Computed values

r2SCAN+SOC gives C3H5CdCl3N2 (C2/c, No. 15) a spin splitting ΔEVB of 0.00 meV, a valence-band linear Rashba/Dresselhaus spin-splitting coefficient of 0.00 eV Å, a CB spin splitting of 0.00 meV and a conduction-band spin-splitting constant α of 0.00 eV Å. r2SCAN+SOC gives C13H8Co2MoO7 (P-1, No. 2) a spin splitting ΔEVB of 0.00 meV, a valence-band linear Rashba/Dresselhaus spin-splitting coefficient of 0.00 eV Å, a CB spin splitting of 0.00 meV and a conduction-band spin-splitting constant α of 0.00 eV Å.